We ran r²SCAN-D4/SMD//B3LYP-D4 on the aqueous Si-Si bond oxidation reaction Si(SiH<sub>3</sub>)F<sub>2</sub>-SiH<sub>3</sub> + Cl<sub>2</sub> (cluster model of silicon) (3 extra explicit H2O, [etchant] = 1 M, multistep oxidation pathway) (remark: this method missed its lab check) and found that its free energy of the pre-reaction complex with respect to the isolated reactants at 25 °C is 29.4 kJ mol⁻¹, its G<sub>rel</sub> of the Si–O bond-forming, H-transfer transition state TS1 (25 °C, zero at separated reactants) is 65.2 kJ mol⁻¹, its Gibbs energy of the addition intermediate at 25 °C measured from the isolated reactants is 40.2 kJ mol⁻¹, its ΔG(TS2) vs. separated reactants (Si–Cl forming, Si–Si and Cl–Cl breaking, 25 °C) is 50.2 kJ mol⁻¹ and its ΔG of the product complex vs. separated reactants (25 °C) is -394.9 kJ mol⁻¹.
When the Si(OSiH<sub>3</sub>)F<sub>2</sub>-OSiH<sub>3</sub> + 2 HF reaction (aqueous, Si-O cleavage, SiO<sub>2</sub> cluster model) (explicit solvation by 3 extra waters, 1 molar etchant in preassociated form, associative channel) is calculated with ωB97M-V/C-PCM//B3LYP-D4 (remark: this method missed its lab check), the free energy of the pre-reaction complex with respect to the isolated reactants at 25 °C is 42.7 kJ mol⁻¹, the Gibbs free energy of the first transition state (Si-F bond formation) relative to the separated reactants at 25 °C is 59.0 kJ mol⁻¹, the G(first intermediate, adduct) − G(separated reactants) at 25 °C is 44.7 kJ mol⁻¹, the relative Gibbs energy of the adduct INT2 (25 °C, separated reactants as zero) is 47.8 kJ mol⁻¹, the ΔG(separated reactants → Si-O cleavage TS3) at 25 °C is 54.4 kJ mol⁻¹ and the ΔG of the product complex vs. separated reactants (25 °C) is 25.9 kJ mol⁻¹.
When the aqueous cleavage of the Si-O bond of Si(OSiH3)2(SiH3)-OSiH3 (a cluster model of silicon's native oxide) by water (3 further explicit waters, in pure water, associative path) is calculated with r²SCAN-D4/SMD//B3LYP-D4 (remark: this method missed its lab check), the free energy of the pre-reaction complex with respect to the isolated reactants at 25 °C is 25.3 kJ mol⁻¹, the G(TS1) − ΣG(isolated reactants) at 25 °C (Si–O bond formation and 2 H transfers) is 81.8 kJ mol⁻¹, the Gibbs energy of the addition intermediate at 25 °C measured from the isolated reactants is 71.8 kJ mol⁻¹ and the ΔG of the product complex vs. separated reactants (25 °C) is 27.8 kJ mol⁻¹.
We ran PBE0-D3(BJ)/SMD//B3LYP-D4 on the Si-N cleavage reaction in silicon nitride wet etching by aqueous OH⁻ (model cluster SiF<sub>3</sub>-N(SiH<sub>3</sub>)<sub>2</sub>) (associative pathway, 3 additional explicit waters, etchant concentration 1 mol/L) (remark: this method missed its lab check) and found that its free energy of the pre-reaction complex with respect to the isolated reactants at 25 °C is 35.0 kJ mol⁻¹, its G(first intermediate, adduct) − G(separated reactants) at 25 °C is -72.0 kJ mol⁻¹, its Gibbs free energy change ΔG on going from the separated reactants to the second TS (Si–O bond formation) at 25 °C is -24.6 kJ mol⁻¹, its relative Gibbs energy of the adduct INT2 (25 °C, separated reactants as zero) is -28.5 kJ mol⁻¹, its Gibbs energy ΔG at 25 °C of the third TS referenced to the separated reactants (Si–N bond rupture accompanied by 2 hydrogen transfers) is 10.2 kJ mol⁻¹ and its ΔG of the product complex vs. separated reactants (25 °C) is -87.0 kJ mol⁻¹.
We ran LC-ωPBE-D3(BJ)/SMD//B3LYP-D4 on acid hydrolysis of the Si–N bond in the silicon nitride cluster model Si(NH<sub>2</sub>)<sub>2</sub>(OH)-NHSiH<sub>3</sub> by H<sub>3</sub>O⁺ in aqueous solution (no further explicit waters, etchant at 1 mol/L, associative path) (remark: this method missed its lab check; with so few waters the separated reactants lie too high, so the etchant seems too reactive) and found that its free energy of the pre-reaction complex with respect to the isolated reactants at 25 °C is -92.1 kJ mol⁻¹, its G<sub>rel</sub> of the Si–O bond-forming, H-transfer transition state TS1 (25 °C, zero at separated reactants) is -23.9 kJ mol⁻¹, its G(first intermediate, adduct) − G(separated reactants) at 25 °C is -143.2 kJ mol⁻¹, its Gibbs free energy of the second transition state (H transfer) relative to the separated reactants at 25 °C is -21.0 kJ mol⁻¹, its relative Gibbs energy of the adduct INT2 (25 °C, separated reactants as zero) is -121.1 kJ mol⁻¹ and its ΔG(separated reactants → Si-N cleavage TS3) at 25 °C is -96.7 kJ mol⁻¹.
We ran r²SCAN-D4/SMD//B3LYP-D4 on the cleavage of the Si–O bond by aqueous H<sub>2</sub>F<sub>3</sub>⁻ in the Si(OH)<sub>2</sub>F-OSi(OH)<sub>3</sub> cluster model of SiO<sub>2</sub> (associative pathway, 3 additional explicit waters, etchant concentration 1 mol/L) (remark: this method missed its lab check) and found that its free energy of the pre-reaction complex with respect to the isolated reactants at 25 °C is -18.5 kJ mol⁻¹, its G(TS1) − ΣG(isolated reactants) at 25 °C (Si–F bond formation and 2 H transfers) is 5.4 kJ mol⁻¹, its G(first intermediate, adduct) − G(separated reactants) at 25 °C is -11.9 kJ mol⁻¹, its Gibbs free energy of the second transition state (H transfer) relative to the separated reactants at 25 °C is 7.9 kJ mol⁻¹, its relative Gibbs energy of the adduct INT2 (25 °C, separated reactants as zero) is 7.4 kJ mol⁻¹ and its ΔG(separated reactants → Si-O cleavage TS3) at 25 °C is 12.3 kJ mol⁻¹.
We ran LC-ωPBE-D3(BJ)/SMD//B3LYP-D4 on the aqueous cleavage of the Ga-N bond of Ga(OH)2(H2O)-NH2 (a cluster model of GaN) by HCl (3 further explicit waters, etchant at 1 mol/L, its parts already together, a path on which the metal first binds the new group) (remark: this method missed its lab check; includes the metal's uptake of water; the metal may hold too few waters) and found that its free energy of the pre-reaction complex with respect to the isolated reactants at 25 °C is -16.9 kJ mol⁻¹, its Gibbs free energy of the first transition state (Ga-Cl bond formation) relative to the separated reactants at 25 °C is -8.4 kJ mol⁻¹, its relative Gibbs energy ΔG of the intermediate (bond uncleaved, incoming non-water group bound to the metal, 25 °C, separated reactants as zero) is -30.5 kJ mol⁻¹, its ΔG‡(TS2) with respect to the separated reactants for Ga–N bond scission at 25 °C is 13.1 kJ mol⁻¹ and its ΔG of the product complex vs. separated reactants (25 °C) is -35.0 kJ mol⁻¹.
When the aqueous reaction between the OH⁻ anion and Si(OH)<sub>3</sub>-CH(SiH<sub>3</sub>)<sub>2</sub> (a cluster analogue of SiC or SiCO) that breaks the Si–C linkage (associative pathway, 3 additional explicit waters, etchant concentration 1 mol/L) is calculated with ωB97M-V/SMD//B3LYP-D4 (remark: this method missed its lab check), the free energy of the pre-reaction complex with respect to the isolated reactants at 25 °C is -11.3 kJ mol⁻¹, the Gibbs free energy of the first transition state (Si-O bond formation) relative to the separated reactants at 25 °C is 45.1 kJ mol⁻¹, the Gibbs energy of the addition intermediate at 25 °C measured from the isolated reactants is 19.9 kJ mol⁻¹, the G(TS2) − ΣG(isolated reactants) for Si–C bond breaking with H transfer at 25 °C is 63.8 kJ mol⁻¹ and the ΔG of the product complex vs. separated reactants (25 °C) is -88.6 kJ mol⁻¹.
We ran LC-ωPBE-D3(BJ)/SMD//B3LYP-D4 on the aqueous cleavage of the Si-O bond of SiH2(OSiH3)-OSiH3 (a cluster model of hydrogen silsesquioxane) by acid hydrolysis with H3O⁺ (associative pathway, 3 additional explicit waters, etchant concentration 1 mol/L) (remark: this method missed its lab check; probably too high, as the hydronium must stay beside the bond) and found that its free energy of the pre-reaction complex with respect to the isolated reactants at 25 °C is 41.2 kJ mol⁻¹, its G<sub>rel</sub> of the Si–O bond-forming, H-transfer transition state TS1 (25 °C, zero at separated reactants) is 79.1 kJ mol⁻¹, its Gibbs energy of the addition intermediate at 25 °C measured from the isolated reactants is 67.6 kJ mol⁻¹, its ΔG(TS2, Si–O cleavage + H transfer) vs. separated reactants at 25 °C is 81.0 kJ mol⁻¹ and its ΔG of the product complex vs. separated reactants (25 °C) is 51.2 kJ mol⁻¹.
We ran ωB97M-V/C-PCM//B3LYP-D4 on the Si-N cleavage reaction in silicon nitride wet etching by aqueous OH⁻ (model cluster Si(OH)<sub>3</sub>-N(SiH<sub>3</sub>)<sub>2</sub>) (associative pathway, 3 additional explicit waters, etchant concentration 1 mol/L) (remark: this method missed its lab check) and found that its free energy of the pre-reaction complex with respect to the isolated reactants at 25 °C is -22.5 kJ mol⁻¹, its G<sub>rel</sub> of the Si–O bond-forming, H-transfer transition state TS1 (25 °C, zero at separated reactants) is 43.4 kJ mol⁻¹, its Gibbs energy of the addition intermediate at 25 °C measured from the isolated reactants is 8.9 kJ mol⁻¹, its ΔG(TS2, Si–N cleavage + H transfer) vs. separated reactants at 25 °C is 40.1 kJ mol⁻¹ and its ΔG of the product complex vs. separated reactants (25 °C) is -35.8 kJ mol⁻¹.
When the aqueous cleavage of the Si-O bond of SiF2-O in the ring SiF2O(SiH2O)2 (a cluster model of strained SiO2) by F⁻ (3 further explicit waters, etchant at 1 mol/L, associative path) is calculated with PBE0-D3(BJ)/SMD//B3LYP-D4 (remark: this method missed its lab check), the free energy of the pre-reaction complex with respect to the isolated reactants at 25 °C is 19.9 kJ mol⁻¹, the G(first intermediate, adduct) − G(separated reactants) at 25 °C is 1.8 kJ mol⁻¹, the Gibbs free energy change ΔG on going from the separated reactants to the second TS (Si–O bond formation) at 25 °C is 16.3 kJ mol⁻¹, the relative Gibbs energy of the adduct INT2 (25 °C, separated reactants as zero) is 3.1 kJ mol⁻¹, the Gibbs energy ΔG at 25 °C of the third TS referenced to the separated reactants (Si–O bond rupture accompanied by 3 hydrogen transfers) is 33.2 kJ mol⁻¹ and the ΔG of the product complex vs. separated reactants (25 °C) is -21.7 kJ mol⁻¹.
When the cleavage of the Si-N bond in Si(NH<sub>2</sub>)(OH)<sub>2</sub>-NHSiH<sub>3</sub> (a Si3N4 model cluster) by aqueous F⁻ (associative pathway, 3 additional explicit waters, etchant concentration 1 mol/L) is calculated with LC-ωPBE-D3(BJ)/SMD//B3LYP-D4 (remark: this method missed its lab check), the free energy of the pre-reaction complex with respect to the isolated reactants at 25 °C is 25.8 kJ mol⁻¹, the Gibbs free energy of the first transition state (Si-F bond formation) relative to the separated reactants at 25 °C is 50.4 kJ mol⁻¹, the G(first intermediate, adduct) − G(separated reactants) at 25 °C is 43.9 kJ mol⁻¹, the Gibbs free energy of the second transition state (H transfer) relative to the separated reactants at 25 °C is 72.6 kJ mol⁻¹, the relative Gibbs energy of the adduct INT2 (25 °C, separated reactants as zero) is 63.4 kJ mol⁻¹ and the Gibbs energy ΔG of transition state 3 (hydrogen transfer step) with respect to infinitely separated reactants at 25 °C is 68.5 kJ mol⁻¹.